Computed values

| Formula | Symmetry | System | Method | Remark | Result |
|---|---|---|---|---|---|
| 3C-carborundum | F4̄3m, cubic | indium substituting for carbon, charge state +1, 2 unpaired electrons, free-carrier scattering neglected, defect concentration 1 × 10²⁰ cm⁻³ | HSE06 (partly with r2SCAN force constants) + T-matrix and Boltzmann transport | the same calculation in r2SCAN missed its lab check on dopants that give free carriers; leaves out scattering by the defect's spin or reorientation; may not be converged in the phonon mesh; rough, as its electronic state depends on the k-points | lattice thermal conductivity at 300 K with defect scattering from the mass difference only 201 W/m·K |
| alpha-Ga2O3 | R-3c | Cl on O's site, charge +1, no free-carrier scattering, averaged over directions | PBEsol (partly with r2SCAN force constants) + T-matrix and Boltzmann transport | the same calculation in r2SCAN missed its lab check on dopants that give free carriers; the defect's scattering is probably a little low | lattice thermal conductivity (LTC) with 1 × 10^17 defects/cm^3 at T = 300 K 15.2 W/m·K; κ_lat(300 K) at a defect concentration of 1×10¹⁸ cm⁻³ 15.2 W/m·K; phononic thermal conductivity at 300 K with 1 × 10¹⁹ defects per cubic centimetre 15.1 W/m·K; phonon thermal conductivity at 300 K and a defect density of 1 × 10²⁰ cm⁻³ 13.9 W/m·K; lattice thermal conductivity κL (300 K, 1e21 defects/cm³) 9.29 W/m·K |
| IGZO | R3m, rhombohedral | vanadium substituting for zinc, ordered cell, q = +1, 2 unpaired spins, no phonon-electron scattering, isotropic average | r2SCAN + T-matrix and Boltzmann transport | this method missed its lab check on dopants that give free carriers; the defect's scattering is probably a little low; leaves out scattering by the defect's spin or reorientation; the real, disordered material conducts heat much less well | lattice thermal conductivity (LTC) with 1 × 10^17 defects/cm^3 at T = 300 K 24.0 W/m·K; κ_lat(300 K) at a defect concentration of 1×10¹⁸ cm⁻³ 24.0 W/m·K; phononic thermal conductivity at 300 K with 1 × 10¹⁹ defects per cubic centimetre 23.8 W/m·K; phonon thermal conductivity at 300 K and a defect density of 1 × 10²⁰ cm⁻³ 22.8 W/m·K; lattice thermal conductivity κL (300 K, 1e21 defects/cm³) 17.9 W/m·K |
| cubic diamond (carbon) | - | chromium on a lattice site, q = +1, S = 1/2, no scattering by free electrons or holes | r2SCAN + T-matrix and Boltzmann transport | this method missed its lab check on dopants that give free carriers; leaves out scattering by the defect's spin or reorientation; rough, as it's largely extrapolated to long waves; rough, as its electronic state depends on the k-points; sensitive to a small gap between the defect's levels | lattice thermal conductivity κL (300 K, 1e21 defects/cm³) 135 W/m·K |
| monoclinic zirconium(IV) oxide | - | gallium substituting for zirconium, defects of charge -1 at 1 x 10^20 /cm^3, no scattering by free electrons or holes, axis convention c > b > a | HSE06 (partly with r2SCAN force constants) + T-matrix and Boltzmann transport | the same calculation in r2SCAN missed its lab check on dopants that give free carriers; the defect's scattering is probably a little low; the host's anharmonic force constants fit less well than usual | κL along b at 300 K 9.84 W/m·K |
| β-Si3N4 | P63/m | Se on N's site, 2c (on the threefold axis) N site, charge -1, no free-carrier scattering, 1e20 defects/cm³, averaged over directions | PBEsol (partly with r2SCAN force constants) + T-matrix and Boltzmann transport | the same calculation in r2SCAN missed its lab check on dopants that give free carriers; may not be converged in the phonon mesh; this method makes the pure crystal's conductivity far too high | lattice thermal conductivity at 300 K with defect scattering from the mass difference only 91.6 W/m·K |
| wurtzite AlN | P63mc | interstitial Co, charge -1, no free-carrier scattering, 1e20 defects/cm³, averaged over directions | HSE06 (partly with r2SCAN force constants) + T-matrix and Boltzmann transport | the same calculation in r2SCAN missed its lab check on dopants that give free carriers; the defect's scattering is probably a little low; from a small supercell, whose images affect the defect strongly | lattice thermal conductivity (T = 300 K, boundary mean free path Λb = 20 nm) 26.5 W/m·K; lattice thermal conductivity (T = 300 K, boundary mean free path Λb = 100 nm) 51.4 W/m·K; lattice thermal conductivity (T = 300 K, boundary mean free path Λb = 1000 nm) 83.4 W/m·K |
| zinc-blende indium monoarsenide | F4̄3m, cubic | niobium substituting for indium, 1 × 10²⁰ cm⁻³ defects in the +1 charge state, 1 unpaired electron each, excluding scattering by free carriers | r2SCAN + T-matrix and Boltzmann transport | this method missed its lab check on dopants that give free carriers; the defect's scattering is probably a little low; leaves out scattering by the defect's spin or reorientation; the host's gap nearly or wholly closes in this functional; sensitive to a small gap between the defect's levels | lattice thermal conductivity (T = 300 K, boundary mean free path Λb = 20 nm) 2.72 W/m·K; lattice thermal conductivity (T = 300 K, boundary mean free path Λb = 100 nm) 5.39 W/m·K; lattice thermal conductivity (T = 300 K, boundary mean free path Λb = 1000 nm) 9.90 W/m·K |